DFT results

compound  symmetry  method  remark  ΔE_mix vs. P2/m YSc₅N₆ and P2/m YAl₅N₆ [meV/atom]
monoclinic yttrium scandium aluminum nitride YSc₂Al₃N₆  P2/m  GGA-PBEsol  doubtful: the cell and its end members may not have kept one structure  151.1